Calculated properties

Within r2SCAN+rVV10, the band of the bend of OH bonded to Ga and In (mixed with the Hf-O stretch of OH bonded to Hf and In; the lower in wavenumber of 2 such; one mode per cell) at the reacting site before the step O-H* + O-HfCl3* → (O)2HfCl2* + HCl (earlier: HfCl4 binds at O-H and loses Cl as HCl) on amorphous InGaZnO4 with 6.9 OH per nm² (1.2 nm² cell) (remark: one small patch, and a learned potential made the glass) is found to have a proportion of the band due to the named motion of 39 %.
The band of the umbrella of CH3 bonded to two Rh (mixed with the antisymmetric deformation of CH3 bonded to two Rh; one mode per cell) at the reacting site after the step AlMe3 → AlMe2* + Me* on bare Rh(111) (1.0 nm² cell) was studied in r2SCAN+rVV10 (remark: the product may have lower forms), where its proportion of the band due to the named motion equals 69 %.
Within r2SCAN+rVV10, the band of the bend of OH bonded to two Al (the 2nd highest in wavenumber of 3 such; 2 modes per cell) at the reacting site before the step O-H* + O-HfCl3* → (O)2HfCl2* + HCl (earlier: HfCl4 binds at O-H and loses Cl as HCl) on hydroxylated α-Al2O3(0001), with 15.3 bridging OH per nm² (1.4 nm² cell) is found to have a proportion of the band due to the named motion of 80 %.
Within r2SCAN+rVV10, the band of the in-plane vibration of H bonded to three Mo (mixed with the bend of CH bonded to two C and Mo; the higher in wavenumber of 2 such; one mode per cell) at the reacting site after the step C5H5* → C5H4* + H* (earlier: Cp is adsorbed alone) on pristine Mo(110) slab (1.1 nm² cell) (remark: the product may have lower forms) is found to have a proportion of the band due to the named motion of 47 %.
Within r2SCAN+rVV10, the band of the rock of CH3 bonded to N (mixed with the rock of CH3 bonded to C; rock of CH2 bonded to C and N; the higher in wavenumber of 2 such; one mode per cell) at the reacting site after the step Ge-H* + Hf(NEtMe)4 → Ge-NEtMe* + HfH(NEtMe)3 on H-passivated Ge(100)-2×1 surface made up of H–Ge–Ge–H dimers (1.3 nm² cell) (remark: the product may have lower forms) is found to have a proportion of the band due to the named motion of 38 %.
The band of the bend of CH bonded to two C and Ta (mixed with the C-C stretch of CH bonded to two C and Ta; bend of CH bonded to two C and two Ta; the higher in wavenumber of 2 such; one mode per cell) at the reacting site after the step RuCp2 → Ru(C5H5)* + C5H5* on pristine Ta(110) slab (1.2 nm² cell) was studied in r2SCAN+rVV10 (remark: the product may have lower forms), where its proportion of the band due to the named motion equals 47 %.
Within r2SCAN+rVV10, the band of the rock of CH3 bonded to N (the 2nd highest in wavenumber of 4 such; one mode per cell) at the reacting site after the step O-H* + SiMe2(NMe2)2 → O-SiMe(NMe2)2* + CH4 on amorphous SiO2 with 4.1 OH per nm² (1.5 nm² cell) (remark: one small patch, and a learned potential made the glass; the product may have lower forms) is found to have a proportion of the band due to the named motion of 61 %.
The band of the Hf-Cl stretch of Cl bonded to Hf (one mode per cell) at the reacting site after the step HfCl4 → HfCl3* + Cl* on GaN(10-10), clean surface (1.0 nm² cell) was studied in r2SCAN+rVV10 (remark: the product may have lower forms; less sure, as it couples to atoms that were held), where its proportion of the band due to the named motion equals 76 %.
The band of the bend of OH bonded to Ta (the 3rd highest in wavenumber of 3 such; one mode per cell) on amorphous Ta2O5 with 4.7 OH per nm² (1.3 nm² cell) was studied in r2SCAN+rVV10 (remark: one small patch, and a learned potential made the glass; less sure, as it couples to atoms that were held), where its proportion of the band due to the named motion equals 68 %.
The band of the Si-O stretch of O bonded to two Hf and Si (mixed with the skeletal bend at Si bonded to three C and O; one mode per cell) at the reacting site after the step O-H* + SiMe3(NMe2) → O-SiMe3* + HNMe2 on OH-terminated monoclinic HfO2(001) (7.6 bridging OH nm⁻²) (1.1 nm² cell) was studied in r2SCAN+rVV10 (remark: the product may have lower forms), where its proportion of the band due to the named motion equals 61 %.